We ran GGA-PBEsol on CaZrO3 perovskite ((001) film at +1% biaxial strain, space group P21/m, pseudocubic axes a ≤ b) (remark: not checked against measurements) and found that its lattice parameter along the a axis is 4.031 Å, its b-axis lattice constant is 4.031 Å, its lattice parameter c is 3.969 Å, its Vf.u. is 64.44 Å^3, its average bond angle at the anions bridging octahedra is 145.3 degrees and its maximum lattice angle deviation from 90° is 2.0 degrees.